DFT results

Within HSE06 on r²SCAN geometries, a Zn atom (bonded to 4 O; to 5 O without the defect; 2.85 Å from the defect) at an O vacancy (charge +2; the missing O was bonded to 1 Ga and 3 Zn; nearest metals Ga at 2.2 Å, Zn at 2.7 Å, Zn at 2.8 Å, Zn at 2.8 Å and Zn at 3.1 Å) in amorphous Ga-Zn oxide (Ga:Zn = 1:1) (remark: such values missed their lab check; a learned potential made the glass; includes a lasting rearrangement of the glass) is found to have a ⁶⁷Zn C_Q of -28.3 MHz.
Within HSE06 on r²SCAN geometries, a Zn atom (bonded to 4 O at 1.95 to 2.02 Å) in amorphous Ga-Zn oxide (Ga:Zn = 1:5) (defect-free, quenched sample 4) (remark: such values missed their lab check; a learned potential made the glass) is found to have a ⁶⁷Zn C_Q of 16.3 MHz.
Within HSE06 on r²SCAN geometries, a Zn atom (bonded to 4 O at 1.99 to 2.05 Å) in amorphous oxide with a metal composition of In:Ga:Zn = 1:3:6 (defect-free, quenched sample 7) (remark: such values missed their lab check; a learned potential made the glass) is found to have a ⁶⁷Zn C_Q of -13.3 MHz.
Within HSE06 on r²SCAN geometries, a Zn atom (bonded to 4 O; 3.88 Å from the defect) at an O vacancy (charge 0; the missing O was bonded to 4 Zn; nearest metals Zn at 1.4 Å, Zn at 1.6 Å, Zn at 1.7 Å, Zn at 2.3 Å and Zn at 3.1 Å) in amorphous In-Zn oxide (In:Zn = 1:2) (remark: such values missed their lab check; a learned potential made the glass) is found to have a ⁶⁷Zn C_Q of 34.2 MHz.
Within HSE06 on r²SCAN geometries, a Zn atom (bonded to 4 O; 4.00 Å from the defect) at an O vacancy holding two H (charge 0; as two H on metals; the missing O was bonded to 1 Ga and 3 Zn; nearest metals Zn at 2.0 Å, Ga at 2.2 Å, Zn at 2.3 Å, Zn at 2.3 Å and Ga at 3.3 Å) in amorphous oxide of Ga and Zn in the atomic ratio 1:2 (remark: such values missed their lab check; a learned potential made the glass) is found to have a ⁶⁷Zn C_Q of -12.9 MHz.
Within DFT (r2SCAN), a Zn atom (bonded to 4 O at 1.99 to 2.09 Å) (the lower in coupling of 2 such) in amorphous oxide of In and Zn in the atomic ratio 1:5 (defect-free, quenched sample 6) (remark: such values missed their lab check; a learned potential made the glass) is found to have a ⁶⁷Zn C_Q of -19.6 MHz and a η (EFG) of 0.47.
Within HSE06 on r²SCAN geometries, a Zn atom (neighbours O at 1.91, 1.96, 1.98 and 2.14 Å; nearest metal Ga at 3.17 Å; 2.46 Å from the defect) at interstitial H (charge +1; as a hydroxyl; nearest metals Ga at 2.4 Å, Zn at 2.5 Å, Zn at 2.6 Å, Ga at 2.8 Å and Ga at 3.1 Å) in amorphous oxide of Ga and Zn in the atomic ratio 2:1 (remark: such values missed their lab check; a learned potential made the glass) is found to have a ⁶⁷Zn C_Q of -23.4 MHz and a η (EFG) of 0.85.
A Zn atom (bonded to 4 O; 3.42 Å from the defect) at interstitial H (charge -1; as a hydroxyl; nearest metals Zn at 2.4 Å, Zn at 2.7 Å, Zn at 2.7 Å, In at 2.8 Å and In at 2.9 Å) in amorphous oxide of In and Zn in the atomic ratio 1:3 was studied in LAK on r²SCAN geometries (remark: such values missed their lab check; a learned potential made the glass; it may ionize in a larger cell; metals trap two of the electrons, and in HSE06 such forms are almost never as stable as charge +1; includes a lasting rearrangement of the glass), where its ⁶⁷Zn C_Q equals -19.2 MHz.